Calculated properties

## aqueous cleavage of the Si-O bond of Si(OCH3)2(CH=CH2)-OCH3 by OH⁻, 3 further explicit waters, etchant at 1 mol/L, associative path
r2SCAN-D4/SMD//B3LYP-D4 results
remark: this method missed its lab check; the change with temperature is unreliable
base-10 logarithm of the per-bond Eyring rate in s⁻¹ at 80 °C and an etchant concentration of 1 mol L⁻¹: 1.5

## clean amorphous InGaZnO4, C atom (bonded to 2 H and C, and to Ga of the surface) of intact adsorbed (3-dimethylaminopropyl)dimethylindium, coverage 0.86 per nm²
r2SCAN ΔSCF on r2SCAN+rVV10 geometries results
remark: its lab check passed, but had no case like this; one small patch, and a learned potential made the glass; partly dissociated, with a bond stretched by over 18%; at best metastable, as a reacted form is lower
C 1s BE (vs. E_vac of the adsorbate-free surface, one-point calibration to experiment): 289.28 eV

## hexagonal ZnO (P63mc) in which In substitutes for 1.39% of the Zn (dopant concentration 5.9×10²⁰ cm⁻³), periodic array of neutral dopants, at the undoped r2SCAN lattice, no spin-orbit coupling
TASK on r2SCAN geometries results
remark: not checked against measurements
dopant-induced VB edge shift (host-core reference): -0.013 eV
spectral weight retained by the valence band edge: 98 %
In character at the top of the valence band: 0.0 %
CBM shift upon doping, with host-core alignment: -0.116 eV
unfolded spectral weight of the conduction band minimum: 98 %
In contribution to the conduction band minimum: 4.0 %

## CrB4 (Immm), r2SCAN structure, axes a < b < c
PBEsol + Boltzmann transport with a constant mean free path results
remark: not checked against measurements; the lattice has imaginary phonons at 295 K in one or more functionals
three-axis-averaged transverse orbital Δρ/ρ(0) at Bℓ = 100 T nm (ℓ the mean free path): 1.9 %
three-axis-averaged transverse orbital Δρ/ρ(0) at Bℓ = 1000 T nm (ℓ the mean free path): 58 %
orbital contribution to the longitudinal magnetoresistance at Bλ = 100 T nm, averaged over x, y and z: 0.93 %
orbital contribution to the longitudinal magnetoresistance at Bλ = 1000 T nm, averaged over x, y and z: 20 %

## hydroxylated monoclinic HfO2(-111), with 2.3 terminal OH and 2.3 bridging OH per nm², surface O atom (bonded to H and Hf, and to Ru of the adsorbate; accepting an H bond from O; 0.1 Å above the adsorbate-free surface's top heavy atom) beside the adsorbed product of the step Ru(chd)(CO)3 → Ru(chd)(CO)2* + CO (chd = 1,3-cyclohexadiene), coverage 0.76 per nm²
HSE06 ΔSCF on r2SCAN+rVV10 geometries results
remark: its lab check passed, but had no case like this; the product may have lower forms
O 1s BE (vs. E_vac of the adsorbate-free surface, one-point calibration to experiment): 536.29 eV
O 1s binding energy shift relative to the substrate peak: 1.10 eV

## gas-phase reaction AlH(CH3)Cl → Al(CH2)Cl + H2
r2SCAN-D4//PBE0-D3(BJ) results
remark: the same calculation in ωB97M-V missed its lab check on main-group barriers; the saddle lies below the separated products
ΔH‡ at 298 K for one step: 290.7 kJ mol⁻¹

## free pair of neutral scandium and tellurium atoms, lowest electronic state found, head-on collision, by centre-of-mass energy
scalar-relativistic r2SCAN results
remark: not checked against measurements
minimum interatomic separation R_min in a collision at 1 eV: 1.927 Å
minimum interatomic separation R_min in a collision at 3 eV: 1.856 Å
minimum interatomic separation R_min in a collision at 10 eV: 1.690 Å
minimum interatomic separation R_min in a collision at 30 eV: 1.449 Å
minimum interatomic separation R_min in a collision at 100 eV: 1.144 Å
minimum interatomic separation R_min in a collision at 300 eV: 0.863 Å

## bare Ru(0001), reaction [C5H6O2]H* + HfCp(OMe)3 → [C5H6O2]Hf(C5H5)(OMe)2* + MeOH (HfCp(OMe)3 = (cyclopentadienyl)trimethoxohafnium) at a full inhibitor layer of acetylacetone (enol) (bound by Hacac → C5H7O2* + ½ H2; 2.5 per nm²), 1.57 nm² cell
rev-vdW-DF2//r2SCAN+rVV10 results
remark: not checked against measurements
ETS relative to the separated reactants: 0.29 eV
activation barrier from the adsorbed state: 1.04 eV
energy of the adsorbed products relative to the separated reactants: -0.39 eV
net reaction energy with reactants and products at infinite separation: 0.01 eV

## clean a-Al2O3, top Al atom (originally bonded to 3 O) carrying 3 Me2amd (the surface has 3 H on its O atoms; Me2amd = N,N'-dimethylacetamidinate), 1.11 nm² cell
r2SCAN+rVV10 results
remark: a state may be metastable; crowded by its periodic images; one patch of a glass that a learned potential made
q_Bader(Al): 2.56 e
total Bader charge on the ligands: -2.53 e
Δz of the Al atom (positive outward): 1.96 Å
bond length from the Al atom to its nearest bonded surface atom: 1.92 Å
number of remaining Al–surface bonds: 1

## SiCl4 adsorption complex on clean Ir(111), coverage 0.98 per nm², intact
RPA@PBEsol//r2SCAN+rVV10 results
remark: not checked against measurements; at best metastable, as a reacted form is lower in r2SCAN+rVV10
adsorption energy (negative if bound): -0.37 eV

## ZrO2 (Pca21), interstitial Zn
HSE results
remark: a lower state may be missing; the host's gap may be too narrow; this method missed its lab check
transition level (0/2+) above Ev: 4.30 eV
transition level (0/2+) below Ec: 1.23 eV

## amorphous indium gallium oxide with an atomic In:Ga ratio of 2:1, O atom (bonded to 2 In and 1 Ga; 2.91 Å from the defect) at an O vacancy holding two H (charge +2; as one H on metal and a hydroxyl; the missing O was bonded to 3 In and 1 Ga; nearest metals In at 2.1 Å, Ga at 2.1 Å, In at 2.4 Å, In at 2.6 Å and In at 3.3 Å)
r²SCAN results
remark: not checked against measurements; a learned potential made the glass; without the cell's charged background, about 0.2 eV higher per unit of positive charge; with the core hole its sign may differ
O 1s BE shift (initial state only) vs. mean O BE of the defect-free film: -0.06 eV
O 1s BE shift (initial state only, same atom, defective minus pristine): 0.02 eV

## methylated amorphous SiO2 (a model of SiOCH), with 2.8 Si-CH3 and 1.4 OH per nm², reaction O-H* + MoO2Cl2 → O-MoO2Cl* + HCl at a full inhibitor layer of acetic acid (bound by AcOH + OH* → C2H3O2* + H2O; 0.7 per nm²), 1.45 nm² cell, gas at 10 Pa
transition-state theory on HSE06-D3(BJ)//r2SCAN+rVV10 results
remark: not checked against measurements; one patch of a glass that a learned potential made; the slab may have a lower form; with estimated vibrations
log10 of the net turnover frequency in s⁻¹ at 250 °C, neglecting competing reactions: -5.0
log10 of the net turnover frequency in s⁻¹ at 400 °C, neglecting competing reactions: -3.9
log10 of the net turnover frequency in s⁻¹ at 550 °C, neglecting competing reactions: -3.1

## amorphous indium gallium zinc oxide with an atomic ratio of In:Ga:Zn = 1:3:2, O atom (bonded to 1 In, 2 Ga and 1 Zn; 3.14 Å from the defect) at an O vacancy (charge 0; the missing O was bonded to 1 In, 1 Ga and 1 Zn; nearest metals Zn at 1.5 Å, Ga at 1.6 Å, In at 2.5 Å, Ga at 3.1 Å and Ga at 3.1 Å)
r²SCAN results
remark: such values missed their lab check; a learned potential made the glass
C_Q(¹⁷O): -2.81 MHz
electric field gradient asymmetry parameter: 0.08

## extra O atom at an interstitial site near the amorphous HfO2/amorphous InGaZn4O7 interface, 3.1 Å into the amorphous InGaZn4O7 from interface 1, bonded to 1 Ga + 1 In + 2 Zn at charge 0, bonded to 1 Ga + 1 In + 2 Zn at charge -2
r²SCAN results
remark: one site in one model; shallow levels aren't counted; includes a wider rearrangement of the stack
stable charge state at the a-InGaZn4O7 VBM: 0.00 e
most stable charge state when EF lies at the CBM of a-InGaZn4O7: -2 e

## amorphous indium gallium zinc oxide with an atomic ratio of In:Ga:Zn = 4:1:1, In atom (neighbours O at 2.06, 2.09, 2.11, 2.13 and 2.21 Å; nearest metal Ga at 3.13 Å; 2.48 Å from the defect) at an O vacancy (charge +2; the missing O was bonded to 3 In and 1 Ga; nearest metals Ga at 2.1 Å, In at 2.5 Å, In at 2.5 Å, In at 2.6 Å and Zn at 2.8 Å)
HSE06 on r2SCAN geometries results
remark: such values missed their lab check, which had only other elements; a learned potential made the glass
¹¹⁵In quadrupolar coupling constant C_Q: 151 MHz
electric field gradient asymmetry parameter: 0.43

## TiN(100) (clean surface), RuO4 adsorbed on a full inhibitor layer of isopropanol (bound by iPrOH → C3H7O* + ½ H2; 5.0 per nm²), 1.78 nm² cell
r2SCAN+rVV10 results
nearest-neighbor distance from the molecule's O to surface Ti: 1.73 Å
precursor Ru height above the top non-hydrogen atom of the undisturbed layer: -2.2 Å
Bader net charge of the adsorbate: -1.88 e

## gaseous FeCl(CO)3, name: tricarbonylchloroiron
ωB97M-V//ωB97X-D3(BJ) results
remark: not checked against measurements
negative-ion vertical detachment energy: 2.99 eV

## 2H-WSe2 (P63/mmc, no. 194), interstitial Cl atom (Cl_i)
HSE results
remark: a lower state may be missing; a further charge may be stable; this method missed its lab check
max. stable charge state q: 1 e
lower end of the stable charge-state range: -1 e

## exchange reaction Pt(CH2CHCH2)2(g) + Zn(C2H5)2(g) → Pt(CH2CHCH2)(C2H5)(g) + Zn(CH2CHCH2)(C2H5)(g)
PW6B95-D3(BJ)//ωB97X-D3(BJ) results
remark: not checked against measurements
enthalpy of reaction at 298 K: 92.7 kJ mol⁻¹

## chlorine-containing [1-10] symmetric tilt boundary Σ11(113) in bcc molybdenum, interstitial, 1.01 solute atoms per nm²
PBEsol + Landauer transport results
remark: the same calculation in r2SCAN missed its lab check on pure metals' clean boundaries; may not be converged
RA_doped − RA_clean: 0.078 fΩ m²
specific resistance (resistance × area): 0.895 fΩ m²
mean reflection coefficient for electrons: 53.0 %
Landauer conductance per unit cross-sectional area: 0.5922 ×10¹⁵ S/m²

## gaseous TaO2, name: tantalum dioxide
B2GP-PLYP-D3(BJ)//ωB97X-D3(BJ) results
remark: not checked against measurements
vertical ionisation energy (VIE): 8.56 eV
adiabatic ionization potential: 8.56 eV
EA_v: 2.09 eV
EA_adiab: 2.15 eV
negative-ion vertical detachment energy: 2.18 eV

## amorphous Si3N4 with 4.3 NH2 and 4.3 NH per nm², reaction [C2H3O2]* + Mo(PhEt)2 → [C2H3O2]Mo(PhEt)* + PhEt (Mo(PhEt)2 = bis(ethylbenzene)molybdenum) at a full inhibitor layer of acetic acid (bound by AcOH + NH2* → C2H3O2* + NH3; 4.3 per nm²), less one molecule per cell,, 1.16 nm² cell, gas at 10 Pa
transition-state theory on r2SCAN+rVV10 results
remark: not checked against measurements; from a constrained structure, not a true saddle; its edge-sharing tetrahedra may be unusually reactive; one patch of a glass that a learned potential made; the constraint may raise the top; the slab has a lower form; with estimated vibrations
Arrhenius activation energy referenced to the adsorbed state at 250 °C: 1.97 eV
log10 of the prefactor of the reaction from the adsorbed state in s⁻¹ at 250 °C: 11.6
log10 of the first-order rate constant for reaction of the adsorbed species, in s⁻¹, at 250 °C: -7.4
lg of the reactive collision probability at the surface at 250 °C: -16.6

## gaseous Mo(NtBu)2H⁺, singlet, cation of: bis(tert-butylimido)hydridomolybdenum
ωB97X-D3(BJ) results
molybdenum–nitrogen distance (centre to ligand): 1.691 Å
molybdenum–hydrogen distance (centre to ligand): 1.667 Å
θ(H–Mo–N): 92 °
θ(N–Mo–N): 109 °